With r2SCAN, we obtain for ClEuMoO$_{4}$ [P$\bar{1}$, #2] a Mo–O nearest-neighbor distance of 1.75 Å, a Eu–O nearest-neighbor distance of 2.34 Å and a Eu–Cl nearest-neighbor distance of 2.79 Å.
With r2SCAN+rVV10, we obtain for C$_{10}$H$_{16}$N$_{10}$OS$_{2}$ [P$\bar{1}$, #2] a H–O nearest-neighbor distance of 0.97 Å, a H–N nearest-neighbor distance of 1.02 Å, a C–H nearest-neighbor distance of 1.08 Å, a C–N nearest-neighbor distance of 1.29 Å and a C–S nearest-neighbor distance of 1.70 Å.
Calculations on Pd$_{2}$SbTe$_{3}$ [P$\bar{3}$m1, #164] with r2SCAN yield a Pd–Te nearest-neighbor distance of 2.68 Å and a Pd–Sb nearest-neighbor distance of 2.76 Å.
Calculations on Au$_{4}$Ba$_{2}$BiSb$_{3}$ [P$\bar{4}$m2, #115] with r2SCAN+rVV10 yield an Au–Sb nearest-neighbor distance of 2.68 Å, an Au–Bi nearest-neighbor distance of 2.89 Å and a Ba–Au nearest-neighbor distance of 3.59 Å.
With r2SCAN+rVV10, we obtain for PbSr$_{3}$Te$_{4}$ [Pmmm, #47] a Pb–Te nearest-neighbor distance of 3.29 Å and a Sr–Te nearest-neighbor distance of 3.31 Å.
With r2SCAN+rVV10, we obtain for C$_{5}$H$_{4}$INO [Pna2$_{1}$, #33] a H–O nearest-neighbor distance of 1.02 Å, a C–H nearest-neighbor distance of 1.08 Å, a C–N nearest-neighbor distance of 1.32 Å, a C–O nearest-neighbor distance of 1.33 Å and a C–I nearest-neighbor distance of 2.11 Å.
Calculations on CuFe$_{3}$Pd$_{4}$ [I4/mmm, #139] with r2SCAN yield a Fe–Pd nearest-neighbor distance of 2.63 Å and a Pd–Cu nearest-neighbor distance of 2.63 Å.
Calculations on Ba4FeTi2O10 [Cmce] with r2SCAN+U yield a Ti–O nearest-neighbor distance of 1.80 Å, a Fe–O nearest-neighbor distance of 1.87 Å and a Ba–O nearest-neighbor distance of 2.66 Å.
Calculations on Ca$_{4}$CdO$_{5}$ [C2/m, #12] with r2SCAN yield a Ca–O nearest-neighbor distance of 2.36 Å and a Cd–O nearest-neighbor distance of 2.40 Å.
Calculations on NbPd$_{12}$Zr$_{3}$ [P4/mmm, #123] with r2SCAN yield a Nb–Pd nearest-neighbor distance of 2.80 Å, a minimum Pd–Pd interatomic distance of 2.80 Å and a Zr–Pd nearest-neighbor distance of 2.81 Å.
With r2SCAN+rVV10, we obtain for Ba$_{2}$I$_{8}$Th [C2/m, #12] a Th–I nearest-neighbor distance of 3.00 Å and a Ba–I nearest-neighbor distance of 3.38 Å.
Calculations on F$_{8}$MgNaZn$_{2}$ [C2/m, #12] with r2SCAN yield a Zn–F nearest-neighbor distance of 1.91 Å, a Mg–F nearest-neighbor distance of 1.97 Å and a Na–F nearest-neighbor distance of 2.18 Å.
Calculations on Mn$_{3}$Ni$_{2}$O$_{24}$P$_{6}$W [P1, #1] with r2SCAN+U yield a P–O nearest-neighbor distance of 1.49 Å, a W–O nearest-neighbor distance of 1.84 Å, a Mn–O nearest-neighbor distance of 1.86 Å and a Ni–O nearest-neighbor distance of 2.01 Å.
Calculations on BiNa$_{3}$Pm$_{2}$Te$_{6}$ [C2/m, #12] with r2SCAN+rVV10 yield a Bi–Te nearest-neighbor distance of 3.13 Å, a Pm–Te nearest-neighbor distance of 3.15 Å and a Na–Te nearest-neighbor distance of 3.20 Å.
Calculations on Al$_{2}$PdPt$_{4}$Y [I4/mmm, #139] with r2SCAN yield a Pt–Al nearest-neighbor distance of 2.57 Å and an Y–Pd nearest-neighbor distance of 2.89 Å.
Calculations on rubidium potassium titanium chloride (RbKTiCl<sub>6</sub>) [P312] with r2SCAN+rVV10 yield a Ti–Cl nearest-neighbor distance of 2.35 Å, a K–Cl nearest-neighbor distance of 3.06 Å and a Rb–Cl nearest-neighbor distance of 3.25 Å.
Calculations on Bi$_{3}$SbSe$_{3}$ [P2$_{1}$/m, #11] with r2SCAN+rVV10 yield a Bi–Se nearest-neighbor distance of 2.73 Å and a Bi–Sb nearest-neighbor distance of 3.00 Å.
With r2SCAN, we obtain for TaCoRuIn [F-43m] a Co–In nearest-neighbor distance of 2.71 Å, a Ta–Co nearest-neighbor distance of 2.71 Å and a Ta–Ru nearest-neighbor distance of 2.71 Å.
Calculations on La$_{3}$Pd$_{8}$Zn$_{3}$ [C2/m, #12] with r2SCAN yield a Pd–Zn nearest-neighbor distance of 2.53 Å and a La–Pd nearest-neighbor distance of 3.00 Å.
Calculations on AlB$_{4}$Mo [Immm, #71] with r2SCAN yield a minimum B–B interatomic distance of 1.69 Å, an Al–B nearest-neighbor distance of 2.37 Å and a Mo–B nearest-neighbor distance of 2.38 Å.
Calculations on F$_{6}$FrRb$_{5}$ [C2/m, #12] with r2SCAN yield a Rb–F nearest-neighbor distance of 2.75 Å and a Fr–F nearest-neighbor distance of 2.99 Å.
With r2SCAN, we obtain for TiPt3Zn2 [P-3m1] a Ti–Pt nearest-neighbor distance of 2.62 Å and a Pt–Zn nearest-neighbor distance of 2.65 Å.
With r2SCAN, we obtain for GeLa$_{2}$ [Pnma, #62] a La–Ge nearest-neighbor distance of 3.09 Å.
Calculations on Sr2Ir4Ge3Sb [P-4m2] with r2SCAN yield an Ir–Ge nearest-neighbor distance of 2.51 Å, an Ir–Sb nearest-neighbor distance of 2.57 Å and a Sr–Ge nearest-neighbor distance of 3.32 Å.
With r2SCAN, we obtain for Sc$_{5}$Te [P4/mmm, #123] a Sc–Te nearest-neighbor distance of 3.11 Å and a minimum Sc–Sc interatomic distance of 3.12 Å.
Calculations on BaSF6 [C2] with r2SCAN yield a S–F nearest-neighbor distance of 1.59 Å and a Ba–F nearest-neighbor distance of 2.56 Å.
With r2SCAN, we obtain for Fe$_{3}$GeSc$_{2}$ [P6$_{3}$/mmc, #194] a minimum Fe–Fe interatomic distance of 2.42 Å, a Fe–Ge nearest-neighbor distance of 2.54 Å and a Sc–Fe nearest-neighbor distance of 2.91 Å.
With r2SCAN, we obtain for SbSnV [Fddd, #70] a minimum V–V interatomic distance of 2.72 Å, a V–Sn nearest-neighbor distance of 2.84 Å and a V–Sb nearest-neighbor distance of 2.85 Å.
With r2SCAN, we obtain for La4PdZn [F-43m] a La–Pd nearest-neighbor distance of 2.98 Å, a minimum Zn–Zn interatomic distance of 3.02 Å and a La–Zn nearest-neighbor distance of 3.46 Å.
With r2SCAN, we obtain for Cs$_{4}$LiNp$_{3}$O$_{12}$ [Immm, #71] a Np–O nearest-neighbor distance of 1.87 Å, a Li–O nearest-neighbor distance of 2.51 Å and a Cs–O nearest-neighbor distance of 3.12 Å.
Calculations on Ba$_{3}$O$_{9}$Pu$_{2}$Sr [C2/m, #12] with r2SCAN yield a Pu–O nearest-neighbor distance of 2.06 Å, a Sr–O nearest-neighbor distance of 2.36 Å and a Ba–O nearest-neighbor distance of 2.74 Å.
Calculations on AlF$_{6}$InMg [P312, #149] with r2SCAN yield an Al–F nearest-neighbor distance of 1.82 Å, a Mg–F nearest-neighbor distance of 1.99 Å and an In–F nearest-neighbor distance of 2.77 Å.